DFT results

Within PBEsol on HSE06 geometries, F replacing O adjacent to La replacing Hf (F_O–La_Hf) in ferroelectric orthorhombic hafnium oxide (charge +1, spin 1/2, on the O site with 3 Hf at a mean 2.10 Å, about C1 symmetry, nucleus: Hf with 7 O at 2.03 to 2.26 Å, 4.01 Å from the atom with the most spin) (remark: a lower, rearranged state exists; the electron may be partly the host's own) is found to have a net spin on the atom (in its Voronoi cell) of 0.008 electrons.
Within DD-PBE0 on HSE06 geometries, La replacing Zr adjacent to an O vacancy (La_Zr–V_O) in ordered Hf0.5Zr0.5O2 (space group Pc) (polar orthorhombic phase, Hf and Zr in alternate (001) planes, charge 0, spin 1/2, on the O site with 1 Hf and 2 Zr at a mean 2.11 Å, about C1 symmetry, nucleus: Hf with 7 O at 2.03 to 2.26 Å, 3.51 Å from the atom with the most spin) is found to have a net spin on the atom (in its Voronoi cell) of 0.006 electrons.
Pt at an interstitial site (Pt_i) in 4H-silicon carbide (space group P63mc) (4H polytype, charge -1, spin 1/2, about C1 symmetry, nucleus: Si with 2 C at 1.81 to 1.85 Å, 1 Pt at 2.13 Å and 2 Si at 2.54 to 2.57 Å, with the most spin) was studied in HSE06, where its net spin on the atom (in its Voronoi cell) equals 0.333 electrons, its net s spin on the atom (in its PAW sphere) equals 0.038 electrons, its net p spin on the atom (in its PAW sphere) equals 0.125 electrons and its net d spin on the atom (in its PAW sphere) equals 0.015 electrons.
A substitutional Pt atom adjacent to a substitutional Zn atom (Pt_Si–Zn_Si) in diamond cubic silicon (space group Fd-3m) (charge -1, spin 1/2, about Cs symmetry, nucleus: Si with 4 Si at 2.36 Å, 5.99 Å from the atom with the most spin, mean of 2 alike) was studied in HSE06 (remark: sensitive to the k-mesh), where its net spin on the atom (in its Voronoi cell) equals 0.018 electrons, its net s spin on the atom (in its PAW sphere) equals 0.002 electrons and its net p spin on the atom (in its PAW sphere) equals 0.006 electrons.
Within HSE06, F replacing O adjacent to Si replacing Zr (F_O–Si_Zr) in monoclinic zirconia (charge 0, spin 1/2, on the O site with 4 Zr at a mean 2.21 Å, about C1 symmetry, nucleus: Si with 3 O at 1.66 to 1.68 Å, part of the defect and with the most spin) (remark: this charge is never the stable one) is found to have a net spin on the atom (in its Voronoi cell) of 0.611 electrons, a net s spin on the atom (in its PAW sphere) of 0.170 electrons, a net p spin on the atom (in its PAW sphere) of 0.177 electrons and a net d spin on the atom (in its PAW sphere) of 0.009 electrons.
Within HSE06, Mn replacing Sn (Mn_Sn) in tetragonal rutile tin dioxide (charge -1, spin 2, about C2h symmetry, nucleus: Sn with 6 O at 2.04 to 2.08 Å, 3.69 Å from the atom with the most spin, mean of 4 alike) is found to have a net spin on the atom (in its Voronoi cell) of 0.003 electrons, a net s spin on the atom (in its PAW sphere) of 0.002 electrons and a net p spin on the atom (in its PAW sphere) of 0.001 electrons.